Computed values

With rev-vdW-DF2, we obtain for Sn replacing one Ni atom in the topmost atomic layer of the Ni-terminated (100) surface of δ-Ni2Si (b < a < c setting) a height of the tin atom over the uppermost atoms of the pristine surface of 0.76 Å, an off-site relaxation distance of tin of 0.76 Å, a shortest d(Sn–Si) of 2.77 Å, a shortest d(Sn–Ni) of 2.81 Å, a net charge on tin (Bader partitioning) of 0.40 e and a largest atomic displacement in the host lattice of 0.36 Å.

Calculations on gaseous Ta(NtBu)(NEtMe)3 (name: (tert-butylimido)tris(ethylmethylamido)tantalum (TBTEMT)) with ωB97X-D3(BJ) yield a zero-point energy EZP of 12.522 eV.

With HSE06-D3//r²SCAN+rVV10, we obtain for SiMe4 adsorbed on bare amorphous InGaZnO4 (coverage 0.86 per nm², intact) (remark: not checked against measurements; one small patch, and a learned potential made the glass) an E_slab+ads − E_slab − E_ads,free of -0.88 eV.

Calculations on C in an interstitial site at the intrinsic (111) stacking fault in cubic Pt (platinum) (space group Fm-3m) with r2SCAN (remark: not checked against measurements) yield an E_seg at the most favorable fault site, negative for attraction to the fault of -0.207 eV.

Calculations on Pd on Si's site in zinc-blende SiGe (space group F-43m) (an ordered alloy, in its lowest form at each charge) with HSE06 (remark: the same atoms are lower as another defect; the spin is unsure; not checked against measurements) yield a trap level Et − Ev (0/-1) of 0.74 eV, a pressure coefficient of the energy separation from the VBM up to the (0/-1) level of 3 meV/GPa and a d[EC − ε(0/-1)]/dP of -20 meV/GPa.

With a mean-field microkinetic model on optB88-vdW//rev-vdW-DF2 (worse than guessing on published processes), we obtain for an AB-type thermal ALD process for CoSi2 on Si-terminated CoSi2(111) (A = Co(tmeda)Cl2, B = SiH2Cl2) (doses: 10 Pa for 2 s then 100 Pa for 10 s, with 5 s purges, tmeda: tetramethylethylenediamine) (remark: this model missed its lab check; growth from the precursor alone may be false; the precursor already loosens a ligand as it lands; the model has no sink for the precursor's carbon, so any that stays limits growth; no sign that the precursor is stable; some by-products' volatility is assumed; saturation is unsure, as dense layers rebuild the surface; a dose's limit may be the assumed depth at some temperatures) a top of the ALD temperature window over a 50 to 400 °C sweep of 400 °C.

With LAK on r²SCAN geometries, we obtain for a Zn atom (neighbours O at 1.87, 1.89 and 1.94 Å; nearest metal Ga at 2.94 Å; 2.23 Å from the defect) at interstitial H (charge +1; as a hydroxyl; nearest metals Zn at 2.2 Å, Zn at 2.5 Å, In at 2.6 Å, In at 2.8 Å and In at 2.8 Å) in amorphous 1:1:2 indium-gallium-zinc oxide (remark: such values missed their lab check; a learned potential made the glass) a nuclear quadrupole coupling constant C_Q of ⁶⁷Zn of 50.8 MHz and an EFG tensor asymmetry of 0.34.

With scalar-relativistic r²SCAN, we obtain for a pair of neutral C and Cu atoms in vacuum (unrestricted formalism, lowest electronic state obtained) a ⟨S²⟩ at 0.125 Å of 0.76, a ⟨S²⟩ at 0.15 Å of 0.76, a ⟨S²⟩ at 0.2 Å of 0.77, a ⟨S²⟩ at 0.25 Å of 0.76, a ⟨S²⟩ at 0.3 Å of 0.76 and a ⟨S²⟩ at 0.35 Å of 0.76.

With RPBE on r²SCAN geometries, we obtain for the recoil ejection of Cl from the surface of initially bare Ru(0001), then modified (added Cl: 1.3 per nm²) (kick along the outward normal to the Cl atom, which has 3 Cl-Ru bonds to the surface and is outermost, 0.76 nm² cell at 0 K) (remark: the same calculation in r2SCAN missed its lab check on differences between elements' cohesive energies) a neutral Cl removal energy at frozen geometry of 3.39 eV.

Calculations on bis(ethylcyclopentadienyl)ruthenium adsorbed on a full inhibitor layer of trimethoxy(phenyl)silane (bound by SiPh(OMe)3 → SiC8H11O2* + CH3O*; 1.1 per nm²) on bare (100) face of TiN (in-plane cell area 1.78 nm²) with r²SCAN+rVV10 yield a closest H···Ti contact, H of the molecule to Ti of the surface of 2.82 Å, a height of the precursor's Ru relative to the undisturbed layer's topmost non-H atom of 0.5 Å and a Bader net charge of the adsorbate of -0.02 e.

Calculations on titanium impurity at the Σ5 (310)[001] symmetric tilt boundary in fcc iridium (dopant on Ir site, 4.28 dopant atoms/nm²) with PBEsol + Landauer transport (remark: the same calculation in r2SCAN missed its lab check on pure metals' clean boundaries; may not be converged) yield a segregation-induced change in GB specific resistance of 0.184 fΩ m², an area-specific resistance of 0.968 fΩ m², a 1 − T̄ (T̄ = mean electron transmission probability) of 66.6 % and an areal Landauer conductance of 0.6876 ×10¹⁵ S/m².

Calculations on a Cl atom (bonded to 2 Ru and Al of the surface; one of 3 alike) of reacted GeCl4 (split into ClGe (on Ru) and 3 × Cl (on Al and Ru)) on bare (110) face of RuAl (surface coverage 1.00 nm⁻²) with r²SCAN on r²SCAN+rVV10 geometries (remark: other products may be lower) yield a Cl Bader charge (ground state) of -0.61 e, a final-state Bader charge of Cl, including the core-hole charge of -0.10 e, a screening electrons gained by the adsorbate with the core hole (Bader count, which overstates charge transfer) of 0.62 and a CLS_max − CLS_min for Cl 2p3/2 over like atoms (initial state) of 0.10 eV.

With optB88-vdW//rev-vdW-DF2, we obtain for the reaction SiF2CH3* → CH3* + SiF2* on Si-terminated tetragonal MoSi2(112) (remark: not checked against measurements) a ΔE of reaction with adsorbates at infinite separation of -0.01 eV.

Calculations on the reaction BHN(C(CH3)(NCH3))(CH3)* → Me-amd* + BH* on Ni(111) (Me-amd: N,N'-dimethylacetamidinate) with harmonic transition-state theory on r²SCAN+rVV10//rev-vdW-DF2 (remark: the same calculation in rev-vdW-DF2 missed its lab check on barriers) yield a log10 k_fwd (s⁻¹) at 200 °C of 4.5, a log10 k_fwd (s⁻¹) at 300 °C of 6.0, a log10 k_fwd (s⁻¹) at 400 °C of 7.1 and a log10 of the backward rate constant in site⁻¹ s⁻¹ at 300 °C and unit coverages of 8.8.

With LDA, we obtain for magnesium- and hafnium-codoped wurtzite AlN, with 16.7% and 16.7% of cation sites occupied, respectively ((0001)-oriented film at +1% biaxial strain, single Al32Mg8Hf8N48 special quasirandom structure, monodomain) (remark: not checked against measurements) a piezoelectric constant e33 of 2.98 C/m², a piezoelectric constant e31 of -0.73 C/m², a piezoelectric constant e15 of -0.25 C/m² and an e31,f of -2.75 C/m².

Calculations on Zr-site Si (Si_Zr) in m-zirconium dioxide (charge -1, spin 1/2, about C1 symmetry, nucleus: O with 3 Zr at 2.06 to 2.17 Å, 2.82 Å from the atom with the most spin) with r²SCAN on HSE06 geometries (remark: in a test radical the isotropic part was over 25% off the all-electron value) yield a ¹⁷O Fermi contact term of -27.6 MHz and an anisotropic ¹⁷O hyperfine coupling constant b (A∥ = a + 2b) of -2.36 MHz.

Calculations on an O atom (in C11H21O2; bonded to C, and to Si of the surface; accepting an H bond from O) of reacted 2,2,6,6-tetramethyl-3,5-heptanedione (enol) (turned into C11H21O2 (with H from the slab, on Si)) on hydrogen-passivated Si(100)-2×1 surface with a single H on every dimer atom (surface coverage 0.42 nm⁻²) with HSE06 ΔSCF on r²SCAN+rVV10 geometries (remark: its lab check passed, but had no case like this; other products may be lower) yield an O 1s BE (vs. E_vac of the adsorbate-free surface, one-point calibration to experiment) of 536.30 eV.

Calculations on the vacancy–vacancy complex (V_O–V_Si) in quartz (silica) (space group P3_221) (charge -2, atom: Si with 5 O at 1.65 to 1.83 Å, 1.8 Å from the defect) with r²SCAN ΔSCF (remark: such values missed their lab check; the frozen core may make Si's shifts 10 to 20% too large) yield a ΔBE(Si 2p) vs. defect-free bulk of -0.78 eV, an initial-state component of the silicon 2p XPS chemical shift, referenced to the defect-free host of -0.45 eV and a ΔEB(Si 2p) due to final-state effects (vs. the pristine host) of -0.33 eV.

With r²SCAN+rVV10 on rescaled rev-vdW-DF2 geometries, we obtain for a single As-for-Rh substitution 4.3 Å under the mixed Al–Rh termination of RhAl(110) (remark: the same calculation in rev-vdW-DF2 missed its lab check on pure metals) a substitution energy of As for Rh (As referenced to gas-phase AsH3 minus 3/2 H2, Rh to solid Rh) of 3.63 eV.

Calculations on V_MoV_Te vacancy complex on adjacent sites in freestanding monolayer 2H-MoTe2 with r²SCAN+rVV10 (remark: such values missed their lab check) yield a trap level Et − Ev (-1/-2) of 1.35 eV, a trap depth Ec − Et (-1/-2) of -0.18 eV and a defect level ε(-1/-2) with respect to the vacuum level of -3.72 eV.

With r2SCAN, we obtain for an O atom (of a hydroxyl; neighbours In at 2.11 Å (which has 5 O), In at 2.12 Å (6 O); H at 0.989 Å; 0.99 Å from the defect) at interstitial H (charge -1; as a hydroxyl; nearest metals Ga at 2.6 Å, In at 2.6 Å, In at 2.6 Å, In at 2.7 Å and In at 3.2 Å) in amorphous ternary oxide containing indium and gallium in a mole ratio of 1 to 1 (remark: such values missed their lab check; a learned potential made the glass; it may ionize in a larger cell; metals trap two of the electrons, and in HSE06 such forms are almost never as stable as charge +1; the sign means little, as η is near 1) a ¹⁷O QCC (C_Q) of 4.22 MHz and an EFG tensor asymmetry of 0.99.

Calculations on La/W co-doped tetragonal HfO2 (P42/nmc) with 12.5% La and 6.25% W on the cation sites (cell and ions relaxed to zero stress, single Hf26La4W2O64 SQS cell) with HSE06 (remark: not checked against measurements; the tetragonal cell is distorted, and is tetragonal only on average) yield a mean optical dielectric constant of 4.42.

With RPBE, we obtain for S on a lattice site (S_Cu) in cubic Cu (copper) (space group Fm-3m) (remark: not checked against measurements) a relative formation energy of S (most stable site = 0) of 0.00 eV.

Calculations on a pair of neutral Rh and Hf atoms in vacuum (interaction energy as a fraction of the bare internuclear repulsion, lowest state identified) with scalar-relativistic r²SCAN (remark: not checked against measurements) yield a ratio of the interatomic potential to the unscreened nuclear Coulomb repulsion at 0.35 Å of 0.0806, a ratio of the interatomic potential to the unscreened nuclear Coulomb repulsion at 0.4 Å of 0.0630, a ratio of the interatomic potential to the unscreened nuclear Coulomb repulsion at 0.45 Å of 0.0493, a ratio of the interatomic potential to the unscreened nuclear Coulomb repulsion at 0.5 Å of 0.0384, a ratio of the interatomic potential to the unscreened nuclear Coulomb repulsion at 0.6 Å of 0.0244 and a ratio of the interatomic potential to the unscreened nuclear Coulomb repulsion at 0.7 Å of 0.0161.